Calculations on a surface Al atom (bonded to 5 O, and to N of the adsorbate; 2.0 Å below the adsorbate-free surface's top heavy atom) beside intact adsorbed N2H4 on amorphous Al2O3 bearing 7.2 OH groups per square nanometer (coverage 0.90 per nm²) with HSE06 ΔSCF on r²SCAN+rVV10 geometries (remark: one small patch, and a learned potential made the glass; the surface is metastable, as it has a lower form) yield a core-level Al 2p3/2 binding-energy shift (relative to the substrate's own line) of 0.66 eV. Experiment gives TiF4 (Pnma) a formation enthalpy of -1649.3 kJ/mol (298.15 K). Calculations on TiF4 (Pnma) with optB88-vdW//rev-vdW-DF2 (remark: not checked against measurements; has imaginary modes) yield an energy of formation of -3.52 eV per atom. Calculations on interstitial Cl in 2H-WSe2 (P63/mmc) (with the pure elements as reservoirs) with rev-vdW-DF2 with HSE06 band edges (remark: a lower state may be missing; not converged with the cell's size; not checked against measurements) yield a formation energy with Fermi level in mid gap of 1.79 eV and a most stable charge with Fermi level in mid gap of -1 e. With scalar-relativistic r²SCAN, we obtain for the isolated neutral S–Re diatomic system (lowest electronic state found) a highest occupied orbital energy (0.6 Å apart) of -5.06 eV, a highest occupied orbital energy (0.7 Å apart) of -5.31 eV, a highest occupied orbital energy (0.8 Å apart) of -5.08 eV, a highest occupied orbital energy (0.9 Å apart) of -4.21 eV, a highest occupied orbital energy (1 Å apart) of -3.74 eV and a highest occupied orbital energy (1.1 Å apart) of -4.47 eV.